Mg3CdPdPtCu6 [R3m] was studied in PET-OMat-S (machine-learned potential), where its G_Hill equals 41.82 GPa, its VRH Young's modulus equals 110.8 GPa, its highest zone-center phonon frequency of the computed cell equals 301.9 cm-1, its mixing energy relative to Mg4PdPtCu6 and Cd4PdPtCu6 in the R-3m structure equals -1.982 meV/atom, its Poisson's ratio (Voigt–Reuss–Hill average) equals 0.325 and its polycrystalline longitudinal sound velocity equals 4.514 km/s.
Within HSE06, the neutral point defect V_{Au} in CsK3Au2Sb2 [Pm] (32-atom simulation cell) is found to have a calculated widest gap in the density of states around EF of 1.011 eV and a calculated ε(lowest unoccupied) − ε(highest occupied) of 0.000 eV.
Within PBEsol+DMFT, the (010) surface of La3FeAu [C2/m] (3.8 Å film) is found to have a largest lasting magnetic moment of any d shell in the paramagnetic regime of 0.077 μB, an instantaneous d-shell moment (maximum over sites) of 1.690 μB and a QP mass enhancement of 1.038.
Within r²SCAN, the point defect Bi_{Zn} in spinel ZnGa2O4 [Fd-3m] (1 out of 4) is found to have a ΔE_sub of 4.8 eV.
Within PBEsol, Ni4Cu3Zn(100) [I4/mmm] (t_film = 4.0 Å) (remark: doubtful) is found to have an average DOS within approximately ±0.2 eV of the Fermi level of 1.396 states/eV per atom.
Within TASK, NaTaN2(110) [I-42d] (t_film = 7.5 Å) is found to have a valence band maximum below the vacuum level of 3.6 eV.
Within r²SCAN, Hf2CrRh(110) [P4/mmm] (t_film = 9.0 Å) is found to have an average DOS within approximately ±0.2 eV of the Fermi level of 0.679 states/eV per atom, a spin polarisation of the electronic states near the Fermi level of -50.72 % and a max. atomic spin moment ms of 3.403 μB.
Hf5CuPb3 [P63/mcm] was studied in optB88-vdW, where its average DOS within approximately ±0.4 eV of the Fermi level equals 0.729 states/eV per atom.
LaY3N4 [Pm-3m] was studied in MS-B86bl, where its mixing energy relative to LaN and YN in the Fm-3m structure equals 68.22 meV/atom.
The point defect Ge_{Sn} in Y3RhPd2Sn3 [P31m] (1 out of 9) was studied in PBEsol, where its average DOS within approximately ±0.4 eV of the Fermi level equals 0.367 states/eV per atom.
La2IrPd(110) [P4/mmm] (t_film = 7.6 Å) was studied in HSEsol, where its E_vac − EF equals 3.0 eV.
Within r²SCAN, the point defect S_{O} (site 2 of 3) in BaWO4 [P21/m] (1 out of 16) is found to have a ΔE_sub of 2.7 eV.
Within r²SCAN, Zr2VMo2Ir [Cmcm] is found to have a heat of formation of -0.4 eV atom⁻¹.
Within HSE06+D3, a sheet of VOF2 [Imm2] (2 layers) is found to have a calculated VBM–CBM gap of 3.7 eV.
Within PBEsol, a neutral P vacancy (next to 4 Al) in GaAl2P3 [P63mc] (36-atom cell) (remark: doubtful: the moment doesn't fit the electron count, so bands are partly filled on this k-mesh) is found to have a net magnetic moment of the simulation cell (spin only) of 0.867 μB and a max. atomic spin moment ms of 0.051 μB.
HfTiB4(100) [I-4m2] (t_film = 4.8 Å) was studied in SCAN, where its E_vac − EF equals 4.8 eV.